DFT results

C20H12F4N2 (P21/c); r2SCAN+rVV10 shifted to the HSE06 gap; Abbe number 5.7
Ga6IrCa (P4/mmm), iridium-193 Mössbauer spectra; r2SCAN; quadrupole splitting (Ir) 0.15 mm/s
non-crystalline SiO2, I_O center, site-to-site average; HSE06 (remark: this method failed its lab check; a learned potential made the glass; HSE06 spreads holes too much in silica; only 1 of 6 sites gave a value); effective correlation energy U (charge 0) -0.85 eV
Pt2Mg4Ca (P42/mnm); r2SCAN; field gradient Vzz (Pt) 10.3 ×10²¹ V/m²; field gradient's asymmetry (Pt) 0.97
non-crystalline Si2N2O, Ni_Si center; HSE06 (remark: this method missed its lab check in oxides; a learned potential made the glass); standard deviation over sites of the vertical level above valence band (charge -1 to 0) 0.67 eV
cubic C(111)/rhombohedral KLaS2(0001) junction; r2SCAN+rVV10; work of separation 0.27 J/m²; shortest distance across 3.04 Å; interface dipole 1.72 eV
hexagonal Hf(0001)/cubic InAs(111)A junction; r2SCAN+rVV10 (remark: this method failed a lab check: work of separation); work of separation 2.73 J/m²
PtMo3B3 (Cmcm); r2SCAN; field gradient Vzz (Pt) 8.40 ×10²¹ V/m²; field gradient's asymmetry (Pt) 0.09
Mn4Nb9Ge (I4/mcm); r2SCAN; energy above hull 8 meV/atom
Ti2TlCl8 (P-1); r2SCAN+U+rVV10; magnetisation 0.038 T; spin polarisation at Fermi level 100 %
FeKRbO3 (P-1); r2SCAN; mean field temperature 344 K; Curie Weiss temperature -344 K; magnon bandwidth 46 meV; fastest magnon speed 18 km/s; slowest magnon speed 0.43 km/s
CeBa2Rb3O6 (C2/m); HSE06; sizes of the largest moments within atomic spheres (O) 0.44 μB
Ag3Pt2Pd3 (Immm); r2SCAN; field gradient Vzz (Pt) -5.22 ×10²¹ V/m²; field gradient's asymmetry (Pt) 0.65
Pu2CoCdO8 (Cmmm); r2SCAN+U shifted to the HSE06 gap; refractive index at 589 nm 4.10
FeZnBi2O6 (R3); r2SCAN+SOC; magnetic anisotropy constant 0.26 MJ/m³; magnetic anisotropy energy 0.21 meV per magnetic atom
Pt2Mg2Ca (I4/mmm); r2SCAN; field gradient Vzz (Pt) -17.6 ×10²¹ V/m²; field gradient's asymmetry (Pt) 0.00